Simulation summary

| crystal | symmetry | system | theory | remark | result | expt. |
|---|---|---|---|---|---|---|
| η-N3Ta2 | - | - | r2SCAN+SOC | doubtful: the cell's symmetry or starting geometry may have kept it from a lower structure | mean density of states in a window of roughly ±0.4 eV centred on E_F 0.269 states/eV per atom | - |
| tetragonal IrSi3U | I4mm | (100) face, 4.1-Å-thick slab | DFT (PBEsol) | - | net magnetization 0.39 μB/atom | - |
| tetragonal LaP2Rh2 | I4/mmm | (100) face, 6.2-Å-thick slab | DFT (PBEsol) | - | WF 4.11 eV | - |
| cubic Fe2SnTa | Fm-3m | - | r2SCAN+rVV10 | not the ground state | mean density of states in a window of roughly ±0.4 eV centred on E_F 0.902 states/eV per atom; electron spin polarization in an energy window around E_F -58.62 %; maximum spin magnetic moment on a single atom 2.074 μB | - |
| KGeF3 | P21/m | neutral K interstitial, 30-atom cell, from the pure elements | vdW-DF-C09 | doubtful: it includes the strain energy of another functional's geometry | defect formation energy -0.27 eV | - |
| rhombohedral AuLaO | R-3m | (11-20) face, 4.1-Å-thick slab | r2SCAN+D3(BJ)-ATM | - | E_vac − E_VBM 4.07 eV | - |
| monoclinic AlGa2InP4 | Pm | lead on the indium site, site fraction 1/4 | r2SCAN meta-GGA | - | energy of substitution 1.99 eV | - |
| triclinic As2F12Mn | P-1 | - | r2SCAN+rVV10 | - | formation enthalpy -2.45 eV atom⁻¹ | - |
| monoclinic N6Sc5Zr | C2/m | (010) face, 9.5-Å-thick slab | r2SCAN meta-GGA | - | specific surface energy 2.88 J m-2 | - |
| trigonal LiLuTe2 | P-3m1 | - | r2SCAN+D3(BJ)-ATM | - | m_h* (harmonic average over directions) 0.310 mₑ | - |
| β-Ti3Au | Pm-3n | Ni substituting for Au, 25% Ni | DFT-LDA | - | mean density of states in a window of roughly ±0.4 eV centred on E_F 1.111 states/eV per atom | - |
| orthorhombic Hg2Se4TeZn3 | Imm2 | (010) face, 8.4-Å-thick slab | r2SCAN meta-GGA | - | electron affinity χ 4.22 eV | - |
| polar orthorhombic HfO2 | Pca21 | magnesium on the hafnium site, site fraction 1/8 | DFT (PBEsol) | - | reflectance (589 nm) 9.475 %; real refractive index (589 nm) 1.827; extinction coefficient k at 589 nm 0.284; real refractive index (193 nm) 2.737; extinction coefficient k at 193 nm 0.835 | - |
| orthorhombic CdHg3STe3 | Amm2 | indium on the cadmium site, site fraction 1/4 | PET-OMat-S (machine-learned potential) | - | energy of substitution 0.28 eV | - |
| MgRuGa2 | P21/c | (010) surface, 3.7 Å film | DFT-LDA | doubtful: it includes the strain energy of another functional's geometry | specific surface energy 1.62 J m-2 | - |
| monoclinic CSe5Y6 | C2/m | neutral interstitial selenium, 36-atom supercell, referenced to the pure elements | HSE06 hybrid DFT | doubtful: it includes the strain energy of another functional's geometry | defect formation energy 1.04 eV | - |
| BiCaPd | - | film with its surfaces parallel to the (110) planes, ≈7 Å thick, Ca → Sr substitution at the outermost Ca sites | DFT-LDA | - | calculated bandgap energy 0.00 eV | - |
| V2Sn | I4/mmm | (101) surface, 6.1 Å film | HSE12 | - | mean density of states in a window of roughly ±0.2 eV centred on E_F 0.373 states/eV per atom | - |
| AlCaPt | - | film with its surfaces parallel to the (10-10) planes, ca. 12 Å thick, in the ordered crystal's own setting, outermost Ca sites occupied by Mg | DFT (PBEsol) | - | calculated bandgap energy 0.00 eV | - |
| rhombohedral F6NiPd | R-3 | - | DFT (PBEsol) | - | net magnetization 0.25 μB/atom | saturation moment per atom = 0.177 μB (LiSbF6 type, 4.2 K, magnetization vs 1/H) |
| tetragonal O4Rb2U | I4/mmm | (100) face, 6.5-Å-thick slab | HSE06 hybrid DFT | - | calculated bandgap energy 2.02 eV | - |
| monoclinic AgAuCuIn3 | C2/m | (110) face, 4.7-Å-thick slab | r2SCAN meta-GGA | - | specific surface energy 0.58 J m-2 | - |
| tetragonal BrCl5MnTl2 | I4mm | - | DFT (PBEsol) | - | bulk modulus K 21 GPa | - |
| MgCd5Te6 | P-4m2 | I substituting for Te (site 1 of 3), 1 in 12 | MACE-MPA-0 (machine-learned potential) | - | energy of substitution 0.47 eV | - |